Simulation summary

amorphous SiO2 with 4.1 OH per nm², reaction O-H* + Ru(EtCp)(NC4H4) → O-Ru(EtCp)* + pyrrole (Ru(EtCp)(NC4H4) = (ethylcyclopentadienyl)(pyrrolyl)ruthenium) at a full inhibitor layer of bis(dimethylamino)dimethylsilane (bound by SiMe2(NMe2)2 + H* → SiC4H12N* + C2H7N; 2.1 per nm²), 1.45 nm² cell, gas at 10 Pa
functional: transition-state theory on HSE06-D3(BJ)//r²SCAN+rVV10
remark: not checked against measurements; no saddle was found; one patch of a glass that a learned potential made; the products lie above the transition state; the slab has a lower form; with estimated vibrations
log10(net TOF / s⁻¹) at 150 °C, without competing reactions: -11.6
log10(net TOF / s⁻¹) at 250 °C, without competing reactions: -8.7
log10(net TOF / s⁻¹) at 350 °C, without competing reactions: -6.9